Calculated properties

crystal & space group & case & functional & remark & electron effective mass m* [mₑ] \\
\hline
rhombohedral TlHgN3O6 & R3 & - & SG4 & - & 0.40 \\
monoclinic Ge2H12B2N2 & P21/c & at 3 GPa & r2SCAN+rVV10 & - & 0.57 \\
monoclinic C24H14N2O2Se2 & P21/c & - & LDA & doubtful & 2.54 \\
rhombohedral Al7P4As3 & R3m & - & vdW-DF-C09 & - & 0.34 \\
monoclinic C2N2O6S2 & C2/c & at 1.5 GPa & HSE06+D3(BJ) & doubtful & 3.80 \\
monoclinic CdAg2SiS3Te & Cm & +0.8% biaxial strain in the (001) plane & HLE17 & - & 0.23 \\
CaBr2 & R-3m & on the lattice of SrBr2 & r2SCAN+rVV10 & - & 0.39 \\
C54H58Sn2 & P-1 & - & r2SCAN+D3(BJ) & - & 1.29 \\
CsAsS3 & Immm & - & HSE06 & doubtful & 1.77 \\
monoclinic K2Se5 & C2/m & - & HSE06 & - & 0.54 \\
chalcopyrite CdSiAs2 & - & -2.25% biaxial strain in the (100) plane & r2SCAN & - & 0.09 \\
rhombohedral C5N4 & R3c & at 1 GPa & r2SCAN+D3(BJ) & - & 1.89 \\